DFT results

formula; case; functional; remark; result
acid dissociation [Sc(HSO4)(H2O)6]²⁺ ⇌ [Sc(SO4)(H2O)5]⁺ + H2O + H⁺ in water; ligand, in any protonation state: sulfate; r2SCAN-D4/SMD//B3LYP-D4 with no outer waters and a literature proton hydration energy; "the same calculation in ωB97M-V/SMD missed its lab check; the method's mean absolute error on like measurements is 4.0 log units"; −log₁₀ Ka (T = 25 °C) -9.4
aqueous deprotonation step [TaOF2(OH)2(H2O)]⁻ → [TaOF2(OH)3]²⁻ + H⁺; -; ωB97M-V/C-PCM//B3LYP-D4 with no outer waters and a literature proton hydration energy; the same calculation in ωB97M-V/SMD missed its lab check; −log₁₀ Ka (T = 25 °C) 11.6
the aqueous equilibrium [Ba(C6H4O2)(H2O)6] + H2O ⇌ [Ba(C6H4O2)(OH)(H2O)6]⁻ + H⁺; ligand, in any protonation state: catecholate; r2SCAN-D4/SMD//B3LYP-D4 with no outer waters and a literature proton hydration energy; "the same calculation in ωB97M-V/SMD missed its lab check; the method's mean absolute error on like measurements is 4.0 log units"; −log₁₀ Ka (T = 25 °C) 16.4
loss of H⁺ from [Mg(C5H7O2)(H2O)4]⁺ to give [Mg(C5H7O2)(OH)(H2O)3] in water; ligand, in any protonation state: acetylacetonate; PBE0-D3(BJ)/SMD//B3LYP-D4 with no outer waters and a literature proton hydration energy; "the same calculation in ωB97M-V/SMD missed its lab check; the method's mean absolute error on like measurements is 4.1 log units"; −log₁₀ Ka (T = 25 °C) 15.5
loss of H⁺ from [Cr(C2H6O7P2)(H2O)4]⁺ to give [Cr(C2H5O7P2)(H2O)4] in water; ligand, in any protonation state: 1-hydroxyethane-1,1-diphosphonate; LC-ωPBE-D3(BJ)/SMD//B3LYP-D4 with no outer waters and a literature proton hydration energy; "the same calculation in ωB97M-V/SMD missed its lab check; the method's mean absolute error on like measurements is 4.1 log units"; −log₁₀ Ka (T = 25 °C) 2.6
[Ga(C3H4N2)2(H2O)4]3+ = [Ga(C3H4N2)2(OH)(H2O)3]2+ + H+ (aqueous); ligand, in any protonation state: imidazole; ωB97M-V/SMD//B3LYP-D4 with no outer waters and a literature proton hydration energy; "this method missed its lab check; the method's mean absolute error on like measurements is 4.1 log units"; "−log₁₀ Ka (T = 25 °C) -3.5; standard reaction Gibbs energy at 25 °C -19.9 kJ mol⁻¹"
aqueous deprotonation step [Ta(HPO4)(OH)4(H2O)]⁻ → [TaO(HPO4)(OH)3(H2O)]²⁻ + H⁺; ligand, in any protonation state: phosphate; ωB97M-V/C-PCM//B3LYP-D4 with no outer waters and a literature proton hydration energy; the same calculation in ωB97M-V/SMD missed its lab check; −log₁₀ Ka (T = 25 °C) 7.2
the aqueous equilibrium [Hg(C5H7O2)(H2O)3]⁺ ⇌ [Hg(C5H7O2)(OH)(H2O)] + H2O + H⁺; ligand, in any protonation state: acetylacetonate; r2SCAN-D4/SMD//B3LYP-D4 with 12 explicit outer waters; "the same calculation in ωB97M-V/SMD missed its lab check; the method's mean absolute error on like measurements is 2.6 log units"; −log₁₀ Ka (T = 25 °C) 2.2
reaction [Sc(C2H6O7P2)(H2O)5]⁺ ⇌ [Sc(C2H5O7P2)(H2O)4] + H2O + H⁺ in aqueous solution; ligand, in any protonation state: 1-hydroxyethane-1,1-diphosphonate; PBE0-D3(BJ)/SMD//B3LYP-D4 with 12 explicit outer waters; "the same calculation in ωB97M-V/SMD missed its lab check; the method's mean absolute error on like measurements is 2.2 log units"; −log₁₀ Ka (T = 25 °C) 0.9
loss of H⁺ from [Sn(C6H5N3)(H2O)3]²⁺ to form [Sn(C6H5N3)(OH)(H2O)2]⁺ in aqueous solution; ligand, in any protonation state: benzotriazole; ωB97M-V/C-PCM//B3LYP-D4 with no outer waters and a literature proton hydration energy; the same calculation in ωB97M-V/SMD missed its lab check; −log₁₀ Ka (T = 25 °C) -4.4
deprotonation of [Mg(C6H4O2)(H2O)4] in water to give [Mg(C6H4O2)(OH)(H2O)2]⁻, H2O and H⁺; ligand, in any protonation state: catecholate; ωB97M-V/SMD//B3LYP-D4 with 12 explicit outer waters; "this method missed its lab check; the method's mean absolute error on like measurements is 1.6 log units"; "−log₁₀ Ka (T = 25 °C) 13.5; standard reaction Gibbs energy at 25 °C 77.0 kJ mol⁻¹"
dissociation of [Cr(C2H8NO)(OH)(H2O)4]³⁺ in water into [Cr(C2H6NO)(H2O)4]²⁺, H2O and H⁺; ligand, in any protonation state: ethanolamine; r2SCAN-D4/SMD//B3LYP-D4 with 12 explicit outer waters; "the same calculation in ωB97M-V/SMD missed its lab check; the method's mean absolute error on like measurements is 2.6 log units"; −log₁₀ Ka (T = 25 °C) -1.4
the aqueous equilibrium [Zn(C3H4N2)2(H2O)4]²⁺ ⇌ [Zn(C3H4N2)2(OH)(H2O)2]⁺ + H2O + H⁺; ligand, in any protonation state: pyrazole; PBE0-D3(BJ)/SMD//B3LYP-D4 with 12 explicit outer waters; "the same calculation in ωB97M-V/SMD missed its lab check; the method's mean absolute error on like measurements is 2.2 log units"; −log₁₀ Ka (T = 25 °C) 4.5
deprotonation of [Sr(C6H6O7)(H2O)6] in water to give [Sr(C6H5O7)(H2O)5]⁻, H2O and H⁺; ligand, in any protonation state: citrate; ωB97M-V/SMD//B3LYP-D4 with no outer waters and a literature proton hydration energy; "this method missed its lab check; the method's mean absolute error on like measurements is 4.1 log units"; "−log₁₀ Ka (T = 25 °C) 3.6; standard reaction Gibbs energy at 25 °C 20.6 kJ mol⁻¹"
dissociation of [Sc(NH2OH)(H2O)6]³⁺ in water into [Sc(NH2O)(H2O)5]²⁺, H2O and H⁺; ligand, in any protonation state: hydroxylamine; LC-ωPBE-D3(BJ)/SMD//B3LYP-D4 with no outer waters and a literature proton hydration energy; "the same calculation in ωB97M-V/SMD missed its lab check; the method's mean absolute error on like measurements is 4.1 log units"; −log₁₀ Ka (T = 25 °C) -2.1
acid dissociation [Bi(HSO4)(H2O)7]²⁺ ⇌ [Bi(SO4)(H2O)6]⁺ + H2O + H⁺ in water; ligand, in any protonation state: sulfate; r2SCAN-D4/SMD//B3LYP-D4 with 12 explicit outer waters; "the same calculation in ωB97M-V/SMD missed its lab check; the method's mean absolute error on like measurements is 2.6 log units"; −log₁₀ Ka (T = 25 °C) -5.8